Calculated properties

Compound	Symmetry	System	Method	Remark	Result
hexagonal close-packed Pb	-	(0001) face, 14.6 Å slab	SCAN	-	electronic DOS in a window of about ±0.2 eV centered on the Fermi energy 0.650 states/eV per atom
ZrSnSe4	#10	2D slab, 2 layers thick	PBE+D3(BJ)	-	energy of cleavage 0.42 J/m2
SnGeSSe3	#8	2D slab, 1 monolayer	HSE06@PBE	-	calculated energy band gap 0.89 eV
Fe2Co3	#139	zinc atom occupying an iron lattice site, 25% Zn-doped	DFT-LDA	-	electronic DOS in a window of about ±0.4 eV centered on the Fermi energy 0.798 states/eV per atom; degree of spin polarisation around EF -59.90 %; net μ_spin per cell 18.34 μ_B; maximum local spin moment 2.851 μ_B
MgZn2O3	#36	(100) face, 9.7 Å slab	WC	-	ionization potential 6.40 eV
Li3LaCSe	P3m1	(11-20) surface, 6.1 Å film	DFT (PBEsol)	doubtful: it includes the strain energy of another functional's geometry	surface energy σ 0.82 J/m2
cotunnite-type BaH2	-	(100) face, 13.3 Å slab	MACE-MPA-0 (machine-learned potential)	-	surface energy σ 0.44 J/m2
GaTeCl	Pnnm	sheet, 3 layers	DFT-LDA	-	me* 0.22 m_e
GeSi3C3Sn	#156	nitrogen atom occupying a carbon lattice site (next to 4 Si), 16.7% N-doped	SCAN	-	electronic DOS in a window of about ±0.4 eV centered on the Fermi energy 0.148 states/eV per atom
PtPdGeSi	#6	gold atom occupying a platinum lattice site (site 2 of 2), on 1 of 8 sublattice sites	DFT (PBEsol)	-	unit cell dimension a 5.723 angstrom; unit-cell parameter b 3.557 angstrom; cell length c 6.085 angstrom; average of the 10 shortest interatomic distances from the doping site 2.735 angstrom; change in cell volume per atom 0.757 %
lautite (CuAsS)	-	(001) face, 8.1 Å slab	DFT (PBE)	-	electronic DOS in a window of about ±0.2 eV centered on the Fermi energy 0.529 states/eV per atom
TiRuO4	Cmmm	(100) surface, 6.5 Å film	r2SCAN+D3(BJ)	-	maximum local spin moment 0.979 μ_B